Simulation summary

Task: estimate the PBE result for BaSrZr2O6 (P4/mmm) (remark: without LO-TO splitting).
Answer: highest-frequency Γ mode without LO–TO splitting 728 cm⁻¹

Q: What does SCAN give for Li3AsO4 (trilithium arsenate) (Pmn2_1) (-1.2% uniaxial strain parallel to [001])?
A: The computed electronic band gap is 4.7 eV.